Computed values

According to TPSS, CGaOY (R-3m, no. 166) (uniaxial [1-100] strain of -1.5%) has a calculated energy gap of 0.71 eV.